Q: What does WC give for TlNaS (space group #156)?
A: The hole effective mass mh* harmonically averaged over directions is 0.782 m0.

Task: estimate the r2SCAN result for Al₂B₄N₃P₃ (space group #21).
Answer: hole effective mass mh* harmonically averaged over directions 0.541 m0

Q: What does r2SCAN+rVV10 give for Pb₂Zn₂SeS₃ (space group #6)?
A: The hole effective mass mh* harmonically averaged over directions is 0.733 m0.

Q: What does HSE06 give for ScNa₃O₃ (space group #221) (remark: doubtful)?
A: The hole effective mass mh* harmonically averaged over directions is 0.787 m0.

Task: estimate the PBEsol result for TiRbFrCl₆ (space group #216) (remark: doubtful).
Answer: hole effective mass mh* harmonically averaged over directions 1.933 m0

Q: What does r2SCAN give for SnCdPb₂Te₄ (space group #160)?
A: The hole effective mass mh* harmonically averaged over directions is 0.243 m0.

Q: What does vdW-DF3-opt2 give for MgZn4SeTe4 (space group Imm2)?
A: The hole effective mass mh* harmonically averaged over directions is 0.366 m0.

Task: estimate the WC result for KCdClBr2 (space group P21/m) (remark: doubtful).
Answer: hole effective mass mh* harmonically averaged over directions 3.402 m0